Computed values

We ran revM06 on BiHgBaRb (F-43m, no. 216) and found that its calculated largest energy gap near the Fermi level is 2.137 eV and its calculated highest occupied to lowest unoccupied eigenvalue gap is 2.137 eV.
We ran r²SCAN+D3(BJ) on a 2D sheet of Sn3NbS8 (P2/m, no. 10) (number of layers: 1) and found that its heat of formation is -0.64 eV per atom.
We ran r²SCAN+rVV10 on a neutral Cu vacancy defect (14-fold site) in Ga2Cu2NiPdZr2 (P-4m2, no. 115) (cell size N_atoms = 32) and found that its mean density of states in a window of roughly ±0.4 eV centred on EF is 0.432 states/eV per atom.
We ran r²SCAN on Zr3Zn3N (Fd-3m) and found that its mean density of states in a window of roughly ±0.4 eV centred on EF is 0.606 states/eV per atom.
When S substituting for Cl (site 2 of 2) in RbCl (R3m) (7.14% S) is calculated with CAM-B3LYP (remark: doubtful), the calculated largest energy gap near the Fermi level is 5.305 eV. In experiments on undoped RbCl (NaCl type, Fm-3m), the band gap is 8.2 eV.
We ran PET-OMat-S (machine-learned potential) on a neutral Rh vacancy defect (site 2 of 4) in Rh5Ir3 (Pmm2, no. 25) (32-atom simulation cell, Rh-rich chemical potentials) and found that its E_form is 1.77 eV.
When the (010) surface of Pt5Cu (Cmmm) (11.6 Å film) is calculated with BEEF-vdW, the surface energy is 1.74 J/m2.
When a neutral In vacancy defect (site 1 of 2) in GaIn6Ca (P4/mmm, no. 123) (cell size N_atoms = 32) is calculated with rev-vdW-DF2, the mean density of states in a window of roughly ±0.4 eV centred on EF is 0.481 states/eV per atom.
We ran GGA-PBEsol on Nb4Na3KO12 (Im-3m, no. 229) (remark: doubtful) and found that its electron band mass is 0.38 m_e.
We ran GGA-PBEsol on Pd4Pt3Hf (010) (Immm, no. 71) (film thickness 4.0 Å) and found that its workfunction is 5.01 eV.
When AlIn2BSb4 (010) (Cm, no. 8) (film thickness 10.7 Å) is calculated with GGA-PBEsol, the surface energy is 0.35 J/m2.
We ran r²SCAN+SOC on Nb3In (P4/mmm) (remark: doubtful) and found that its Fermi-surface average of vF is 3.207 10⁵ m/s.
When SrTeF6 (010) (C2/m, no. 12) (film thickness 9.5 Å) is calculated with DFT-LDA, the ionization potential is 6.50 eV.
When a Re-for-Ni substitution in Ni3C (R-3c, no. 167) (on 1 of 24 sublattice sites) is calculated with GGA-PBEsol, the mean density of states in a window of roughly ±0.4 eV centred on EF is 0.618 states/eV per atom.
We ran DFT-LDA on a 2D sheet of SrI2 (R-3m, no. 166) (2-layer stack) and found that its directionally averaged hole effective mass (harmonic mean) is 2.212 m_e.
We ran HISS on a neutral B vacancy defect in perovskite-type Rh3ScB (cell size N_atoms = 35) and found that its mean density of states in a window of roughly ±0.4 eV centred on EF is 0.432 states/eV per atom.
When GeS2 (Fdd2, no. 43) is calculated with HSE (remark: doubtful: it relaxed to a cell whose proportions differ from the given one's by over 8%), the calculated min. direct gap is 3.606 eV.
When a Pb-for-Al substitution (site 4 of 6) in Al3GaAs4 (R3m, no. 160) (on 1 of 18 sublattice sites) is calculated with r²SCAN, the substitution energy E_sub is 2.25 eV.
When a thin (10-10)-oriented layer of GaPdMg (≈8-Å-thick layer with the outermost Ga substituted by Y, indices in the ordered crystal's lattice basis) is calculated with GGA-PBEsol, the calculated energy gap is 0.00 eV.
We ran GW (G0W0@PBEsol) on a neutral Ga-on-Al antisite in Ga2AlAs3 (P21) (72-atom cell) and found that its calculated largest energy gap near the Fermi level is 1.552 eV and its calculated highest occupied to lowest unoccupied eigenvalue gap is 1.552 eV.
We ran HISS on rock-salt ThN (001) (film thickness 7.7 Å) (remark: doubtful: it includes the strain energy of another functional's geometry) and found that its surface energy is 1.34 J/m2.
When Bi2BaLi4 (R-3m, no. 166) is calculated with PET-OMat-S (machine-learned potential), the heat of formation is -0.67 eV per atom.
When a thin (100)-oriented layer of Ni2Ca2Ge (≈9-Å-thick layer with the outermost Ca substituted by Sr, indices in the ordered crystal's lattice basis) is calculated with HSE03, the workfunction is 2.39 eV.
When a 2D sheet of AlPS4 (C2/m, no. 12) (number of layers: 1) is calculated with HSE06+D3, the average distance from each atom to its closest neighbor is 2.088 angstrom, the thickness between the outermost atoms is 3.675 angstrom, the a is 7.314 angstrom and the b is 10.80 angstrom.